HSE06 ΔSCF on r²SCAN geometries predicts that an O atom (of a hydroxyl; neighbours In at 2.22 Å (which has 6 O), In at 2.24 Å (3 O), Zn at 2.24 Å (5 O); H at 0.967 Å; 0.97 Å from the defect) at interstitial H (charge -1; as a hydroxyl; nearest metals Zn at 2.5 Å, In at 2.5 Å, In at 2.7 Å, Zn at 2.7 Å and Zn at 2.8 Å) in amorphous InGaZnO4 (cooled at 270 K/ps) (remark: a learned potential made the glass; the structure isn't a minimum in HSE06; it may ionize in a larger cell; metals trap two of the electrons, and in HSE06 such forms are almost never as stable as charge +1; includes a lasting rearrangement of the glass; without the cell's charged background, about 0.2 eV higher per unit of positive charge) has a ΔBE(O 1s) relative to the O mean in the defect-free film of 1.03 eV.

r²SCAN+rVV10 predicts that a lone Ru adatom on the Zr-alloyed Ta(110) surface, with Zr in 25% of top-layer sites (remark: not checked against measurements; the slab's magnetism may be an artefact; the added element's arrangement is assumed) has an E<sub>d</sub> (hopping, easiest direction) of 1.389 eV.

transition-state theory on r²SCAN+rVV10 gives the reaction MoO2Cl2 → MoO2Cl* + Cl* at a full inhibitor layer of (dimethylamino)trimethylsilane (bound by SiMe3(NMe2) + H* → SiC3H9* + C2H7N; 2.5 per nm²) on amorphous HfO<sub>2</sub> surface with an OH density of 6.7 nm⁻² (10 Pa gas pressure, 1.19 nm² cell) (remark: not checked against measurements; one patch of a glass that a learned potential made; with estimated vibrations) a log10 of the pre-exponential factor for the reaction from the adsorbed state in s⁻¹ at 400 °C of 13.1 and a log k (base 10, k in s⁻¹) for the surface reaction from the adsorbed state at 400 °C of 3.5.

PBEsol on r²SCAN geometries gives an extra Li atom in hydrogenated amorphous carbon (a-C:H) with 36% H (charge 0, mean over cells' lowest sites) (remark: not checked against measurements; the glass is a bond-switching model; charge or spin leaves the guest in some cells) a solution energy with respect to elemental bulk Li of -0.07 eV and a formation energy with μ_Li set to the energy of an isolated Li atom of -1.75 eV.

rev-vdW-DF2//r²SCAN+rVV10 gives AlMe2Cl adsorbed on α-cristobalite SiO2(101) with 4.9 Si-CH3 per nm² (0.61 intact molecules per nm²) (remark: not checked against measurements) an E(adsorbate/surface) − E(surface) − ½E([AlMe2Cl]2) of 0.37 eV.

DD-PBE0 gives the Cl_O defect in a-In-Ga-Zn-O with a cation ratio of In:Ga:Zn = 10:1:1 (O site, host d(O–In) = 2.15, 2.15, 2.21, 2.21 Å, E<sub>F</sub> = E<sub>CBM</sub>, μ = ½E(Cl<sub>2</sub>) and ½E(O<sub>2</sub>)) (remark: a learned potential made the glass; not checked against measurements; one site in one model) an E^f (q = +1) of 2.98 eV.

LDA on r²SCAN+rVV10 geometries predicts that an interstitial O at the 180° domain wall on (010) in polar orthorhombic (Pca21) Hf0.5Zr0.5O2 (tetragonal distortion pattern retained, polar layers in registry, alternating (001) cation planes, q = -2, defect at fractional coordinates (0, 0, 0.5) of the nonpolar parent, 53 Å² of wall per defect) (remark: not checked against measurements; the defect partly reverses its neighbours; the defect changes its form as the wall passes; uncorrected for its images' field, which can attract the wall) has an absolute difference in defect energy between the two domains of 0.001 eV.

rev-vdW-DF2 gives the elementary step SiCl<sub>2</sub>I* + * → SiClI* + Cl* on NiSi<sub>2</sub>(111) with Si termination (remark: this method missed its lab check) an activation barrier relative to the adsorbed reactant of 0.80 eV.

rev-vdW-DF2 gives the Ru(10-15) surface with adsorbed Ru(cyclo[CH<sub>2</sub>CHCHCHCHCH])(C<sub>6</sub>H<sub>6</sub>) a d<sub>min</sub>(Ru_ads-Ru_surf) of 2.53 angstrom, a shortest C-Ru distance (adsorbate C, surface Ru) of 2.17 angstrom, a r<sub>max</sub>(C–C), adsorbate-internal bonds of 1.54 angstrom, a longest Ru–C bond in the adsorbed species of 2.44 angstrom, a d_Ru–H of the adsorbed species of 1.95 angstrom and a d_C–H of the adsorbed species of 1.15 angstrom.

r2SCAN gives boron at the magnesium position (B<sub>Mg</sub>) in rocksalt MgO (uncharged, unpaired electrons: 1, B shifted off its ideal site) a B off-site displacement Δr of 0.68 angstrom.

r²SCAN+rVV10 predicts that a C atom (in C4H10Al; bonded to 3 H and C; one of 2 alike) of reacted AlEt3 (split into C4H10Al (on Ir and O) and C2H5 (on O)) on Ir(111), with a quarter layer of O in fcc hollows (2×2) (coverage 0.98 per nm²) (remark: other products may be lower) has a d<sub>min</sub>(C–H) of 1.09 angstrom, a length of the longest carbon–hydrogen bond of 1.10 angstrom, a d(C–C) of 1.53 angstrom and a height h above the top non-H atom of the adsorbate-free slab of 2.5 angstrom.

r²SCAN+rVV10 gives pseudomorphic Ag on Pd(100) (remark: this method missed its lab check on wetting; the slab's magnetism may be an artefact) a formation energy per atom of monolayer 3 relative to the unstrained bulk metal of 0.03 eV.

r²SCAN+rVV10 gives the polar Pca2₁ phase of Hf<sub>0.5</sub>Zr<sub>0.5</sub>O<sub>2</sub> with 12.5 cat.% Al and compensating vacancies on 3.12% of O sites (cell and ions relaxed to zero stress, single Hf<sub>14</sub>Zr<sub>14</sub>Al<sub>4</sub>O<sub>62</sub> SQS cell) (remark: the polar phase is strongly distorted; a more distorted form of the stress-free polar phase is lower) a cell volume divided by the number of cation sites of 32.87 Å³ and a mean polar displacement of the anions from their fluorite sites of 0.194 angstrom.

r²SCAN+rVV10//rev-vdW-DF2 gives the reaction Rh(Cp)* + O* → Rh* + cyclo[CH(O)CHCHCHCH]* on Rh(111) (remark: the same calculation in rev-vdW-DF2 missed its lab check; the saddle is only one stage's, and another may be higher; DFT didn't follow the whole path; the slab's lower magnetic state isn't used) an energy barrier measured from the isolated adsorbed reactants of 2.29 eV.

PBEsol gives a single Co adatom on I-covered Cu(100) (θ_I = 0.25 ML) (remark: the same calculation in r2SCAN+rVV10 missed its lab check on metal adatoms; the added element's arrangement is assumed) an energy change on adsorbing an isolated atom on the surface (negative if bound) of -4.026 eV.

LAK on r²SCAN geometries gives an H atom (of a hydroxyl; nearest O at 1.020 and 1.55 Å; its O has Ga at 1.85 Å (which has 4 O), In at 2.11 Å (5 O)) at interstitial H (charge +1; as a hydroxyl; nearest metals In at 2.4 Å, Ga at 2.5 Å, Ga at 2.6 Å, Ga at 2.8 Å and Ga at 3.0 Å) in amorphous In-Ga-Zn-O (In:Ga:Zn = 1:4:1) (remark: such values missed their lab check, which had only other elements; a learned potential made the glass) a ²H quadrupolar coupling constant (C_Q) of 0.146 MHz and a quadrupole asymmetry parameter η of 0.17.